Task: estimate the PBEsol + dilute-defect thermodynamics result for a missing Si atom (V_Si) in trinickel silicide in Pm3̄m (remark: not checked against measurements; it's magnetic in only some functionals).
Answer: E_f,eff (low T, stoichiometric composition) 2.25 eV

Task: estimate the LAK on r2SCAN geometries result for a Ga atom (bonded to 4 O at 1.80 to 1.96 Å) in amorphous In-Ga oxide (In:Ga = 1:1) (defect-free, quenched sample 3) (remark: such values missed their lab check; a learned potential made the glass).
Answer: ⁷¹Ga quadrupole coupling constant (C_Q) 23.5 MHz

Q: What does PBEsol (partly with r2SCAN force constants) + T-matrix and Boltzmann transport give for Br on Si's site in diamond cubic Si in Fd-3m (charge +1, no free-carrier scattering) (remark: the same calculation in r2SCAN missed its lab check on dopants that give free carriers; rough, as its electronic state depends on the k-points)?
A: The defect concentration for a 10% reduction in lattice thermal conductivity at room temperature is 2.5e+18 cm^-3 and the defect concentration for a 50% reduction in lattice thermal conductivity at room temperature is 5.4e+19 cm^-3.

Task: estimate the r2SCAN ΔSCF on r2SCAN+rVV10 geometries result for a Cl atom (bonded to 3 W of the surface; one of 2 alike) of reacted MoOCl4 (split into Cl2Mo (on W), O (on W) and 2 × Cl (on W)) on pristine tungsten (110) substrate (adsorption density 0.88 nm⁻²) (remark: its lab check passed, but had no case like this; other products may be lower).
Answer: EB(Cl 2p3/2) (EF = 0, calibrated to one experimental line) 199.44 eV